{"compound": "W6PtRh", "space_group": "P4/mmm, no. 123", "method": "r2SCAN meta-GGA", "volume [Å³/atom]": 15.5}
{"compound": "CoFeAl", "space_group": "I4mm, no. 107", "method": "r2SCAN meta-GGA", "density of states within about 0.2 eV of the Fermi level [states/eV per atom]": 0.509, "mean Fermi velocity [10⁵ m/s]": 4.220, "spin polarisation near the Fermi level [%]": -35.77, "largest spin moment on one atom [μB]": 2.569}